First-principles data

Q: What does HSE06 on r²SCAN geometries give for an O atom (bonded to 1 Ga and 3 Zn; 3.17 Å from the defect) at interstitial H (charge +1; as a hydroxyl; nearest metals Ga at 2.4 Å, Zn at 2.5 Å, Zn at 2.5 Å, Zn at 2.6 Å and Zn at 2.8 Å) in a-GaZnO (Ga:Zn = 1:2) (remark: such values missed their lab check; a learned potential made the glass; includes a lasting rearrangement of the glass)?
A: The quadrupole coupling C_Q of ¹⁷O is 1.68 MHz.

Task: estimate the ωB97M-V//ωB97X-D3(BJ) result for gaseous NBr3 (name: nitrogen tribromide).
Answer: vertical ionization energy 9.68 eV

Task: estimate the RPBE//rev-vdW-DF2 result for cyclo[CCHCH(O)CHCHCH]_ad + O_ad → cyclo[CCCH(O)CHCHCH]_ad + OH_ad on the (10-15) surface of Ru.
Answer: activation barrier from the separately adsorbed reactants 1.44 eV

Task: estimate the PBE0-D3(BJ) result for the gas-phase reaction In(NiPr2)3 → In(NHiPr)(NiPr2)2 + propene (remark: not checked against measurements).
Answer: activation enthalpy at 298 K (one step) 235.8 kJ/mol and activation entropy at 298 K and 1 bar (one step) -3 J/(mol K)